Simulation summary

At the ωB97M-V/SMD//B3LYP-D4 with 12 explicit outer waters level, the aqueous species Zn(OH)(H2O)5⁺ (octahedral, spin multiplicity 1) shows a mean total intrinsic atomic orbital charge on the outer waters of 0.22 e.

According to DFT-PBEsol, interstitial H in Ag [Fm-3m] (remark: not checked against measurements) has a formation energy relative to that of H's most stable site of 0.00 eV.

At the DFT (r2SCAN) level, Cu on the Ni sublattice at the Σ9 (221)[1-10] symmetric tilt GB of CsCl-ordered NiAl (substitutional at a Ni site 1.3 Å from the GB plane, one solute per 0.74 nm²) (remark: not checked against measurements) shows a segregation energy from a substitutional site in bulk NiAl (negative if bound) of -0.32 eV.

According to ωB97M-V//ωB97X-D3(BJ), gaseous CClBr (name: bromochloromethylene) has a C 2p share of the orbital emptied by vertical ionization of 35 %, a Br 4p share of the orbital emptied by vertical ionization of 23 %, a C 2s share of the orbital emptied by vertical ionization of 22 %, a Cl 3p share of the orbital emptied by vertical ionization of 17 % and a root-mean-square radius of the orbital emptied by vertical ionization of 1.7 Å.

According to HSE06 (partly with r2SCAN force constants) + T-matrix and Boltzmann transport, a substitutional Zr impurity at the Si site in beta-trisilicon tetranitride (neutral defects, 1 × 10²⁰ cm⁻³, directionally averaged) (remark: the same calculation in r2SCAN missed its lab check; may not be converged in the phonon mesh; this method makes the pure crystal's conductivity far too high) has a lattice thermal conductivity at 300 K (free paths limited by boundaries to 20 nm) of 16.9 W/(m K), a lattice thermal conductivity at 300 K (free paths limited by boundaries to 100 nm) of 29.1 W/(m K) and a lattice thermal conductivity at 300 K (free paths limited by boundaries to 1000 nm) of 43.4 W/(m K).

At the r2SCAN+rVV10 level, α-quartz SiO2(0001) with initially 9.7 Q2 silanols (OH groups) per nm², after 2.8 HF per nm² have adsorbed (lateral cell area of 1.44 nm²) shows a highest occupied level of the slab (relative to vacuum) of -7.64 eV and a lowest unoccupied level of the slab (relative to vacuum) of -1.83 eV.

According to LAK on r2SCAN geometries, an O vacancy holding one H (charge 0; as H on metal; the missing O was bonded to 1 In, 1 Ga and 1 Zn; nearest metals In at 2.0 Å, Zn at 2.1 Å, Ga at 2.5 Å, Ga at 3.2 Å and Zn at 3.5 Å) in In-Ga-Zn oxide (amorphous, 1:2:1 metal atomic ratio) (remark: not checked against measurements; a learned potential made the glass; this form is never the stable one in HSE06) has a standard deviation of the whole ESR pattern from In, Ga and H hyperfine splittings of 135.1 mT, a standard deviation of the whole ESR pattern from In, Ga and H hyperfine splittings (without the nucleus that adds most) of 55.6 mT and a participation ratio of the spin (as a share of a cell of about 170 atoms) of 0.044.

According to r2SCAN-D4//ωB97X-D3(BJ), gaseous NbO2F (name: fluorodioxoniobium) (remark: not checked against measurements) has a vertical ionization energy of 10.85 eV, an adiabatic ionization energy of 10.53 eV, a vertical electron affinity of 2.11 eV, an adiabatic electron affinity of 2.28 eV and an anion vertical detachment energy of 2.38 eV.

At the r2SCAN+rVV10 level, the reaction Al-O + H2O → Al-OH + H-O of one molecule with one Al-O bond in HfAl2O5 in the amorphous state (at one 1.77 Å bond picked as typical, with the attacked Al bonded to 4 O, and the leaving O to 2 Al and 1 Hf at angles of 113° and 142° to the bond, with the molecule beside it, before it reacts) (remark: a learned potential made the glass; other bonds change too) shows a Bader charge of the attacked Al of 2.48 e, a Bader charge of the leaving O of -1.57 e, a Bader charge of the molecule's O of -1.35 e and a Bader charge of the transferred H of 0.63 e.

According to r2SCAN + a Boltzmann size-effect model, CdAg2Mg [Fm-3m, cubic] ((001) surface orientation, [110] transport direction, no grain boundaries, purely diffuse surface scattering) (remark: not checked against measurements; its bulk resistivity comes from a calculation that missed its lab check) has a square-wire resistivity at 295 K (5 nm wide) of 25.1 μΩ cm, a square-wire resistivity at 295 K (10 nm wide) of 14.6 μΩ cm and a square-wire resistivity at 295 K (20 nm wide) of 9.27 μΩ cm.

At the HSE06 on r2SCAN+rVV10 geometries level, single-layer GeS with the SnS-type structure (under +2% uniaxial strain along the zigzag direction, armchair lattice constant fixed, relaxed from a polar initial structure) (remark: not checked against measurements) shows an in-plane 2D polarization of 525 pC/m and an effective charge of a metal atom over its polar displacement of 3.9 e.

At the scalar-relativistic r2SCAN level, a single gas-phase pair of neutral Sb and Xe atoms (b = 0 trajectory on the lowest electronic state found, as a function of relative translational energy) (remark: not checked against measurements) shows a distance of closest approach (at 1 eV) of 2.896 Å, a distance of closest approach (at 3 eV) of 2.368 Å, a distance of closest approach (at 10 eV) of 1.982 Å, a distance of closest approach (at 30 eV) of 1.659 Å, a distance of closest approach (at 100 eV) of 1.307 Å and a distance of closest approach (at 300 eV) of 1.020 Å.

According to rev-vdW-DF2, Co_5/graphene (unreacted on the surface) (remark: the same calculation in r2SCAN+rVV10 missed its lab check) has an energy of the heaped or upright form less the flat-lying form of -1.18 eV.

At the HSE06 ΔSCF on r2SCAN+rVV10 geometries level, a surface Hf atom (bonded to 6 O, and to N of the adsorbate; 1.8 Å below the adsorbate-free surface's top heavy atom; one of 2 alike) beside the adsorbed product of the step O-Hf(C5H5)(NMe2)2* + O3 → O-Hf(C5H5)(NMe2)(NMeCH2-OOOH)* (earlier: HfCp(NMe2)3 binds at O-H and loses NMe2 as HNMe2) on hydroxylated monoclinic HfO2(-111), with 2.3 terminal OH and 2.3 bridging OH per nm² (coverage 0.76 per nm²) (remark: its lab check passed, but had no case like this; the product may have lower forms; less sure for a transition metal in a compound) shows a core-level Hf 4f7/2 binding-energy shift (relative to the substrate's own line) of 0.03 eV.

At the DFT (r2SCAN) level, one additional Cl atom incorporated in an amorphous Ti42Si8N50 matrix (in one cell, at the highest saddle of the easiest endless path, with nearby atoms Si 2.16, Ti 2.23, Si 2.37, Ti 2.43, Ti 2.54 Å away) (remark: a learned potential made the glass; no mode is imaginary here, as the unstable one also moves the host) shows a vibrational frequency of Cl in the fixed host (lowest of three modes) of 227 cm⁻¹, a vibrational frequency of Cl in the fixed host (middle of three modes) of 294 cm⁻¹ and a vibrational frequency of Cl in the fixed host (highest of three modes) of 382 cm⁻¹.

At the ωB97M-V//ωB97X-D3(BJ) level, electron-induced dipolar dissociation (DD) of an isolated PdH molecule into Pd⁺ and H⁻ (remark: not checked against measurements; includes a large, rough spin-orbit shift) shows a thermochemical threshold energy at 0 K of 9.66 eV.